Computed values

## MnPd10 (space group C2/m)
vdW-DF2 results
net spin moment: 0.49 μ_B/atom

## TaIrZn2 (space group F-43m), aluminum atom occupying a zinc lattice site (next to 4 Ir and 4 Zn), site fraction 1/16
PBEsol results
substitution energy: -0.56 eV

## Cs2PtP2 (space group Cmcm), neutral helium interstitial defect, 30-atom simulation cell, with respect to the elemental phases
PBEsol results
defect formation enthalpy ΔH_f: 0.38 eV

## Cu4Zn2SiGeSe8 (space group Amm2)
PET-OMAD-S+D3(BJ) (machine-learned potential) results
compression modulus: 76 GPa